First-principles data

RPBE ΔSCF on r2SCAN+rVV10 geometries gives a surface Ir atom (bonded to 9 Ir, and to Cl of the adsorbate; 0.1 Å above the adsorbate-free surface's top heavy atom; one of 2 alike) beside intact adsorbed NbCl5 on clean Ir(111) (coverage 0.98 per nm²) (remark: its lab check passed, but had no case like this) an Ir 4f7/2 binding energy (referenced to the Fermi level, calibrated to one measured line) of 60.63 eV and an Ir 4f7/2 core-level shift with respect to the substrate line of -0.18 eV.